| crystal | space group | case | method | density of states N(E) averaged over approximately EF ± 0.4 eV [states/eV per atom] | ΔE relative to the R-3m ordered structure (100% unlike pairs) [meV per atom] |
|---|---|---|---|---|---|
| TiNb2Ru4Al | R-3m | R-3m order with 50% unlike pairs | PBEsol | 0.534 | 12.25 |